Calculated properties

AuZr2 [I4/mcm] by LDA (remark: doubtful: it includes the strain energy of another functional's geometry) → enthalpy of formation -0.4 eV atom⁻¹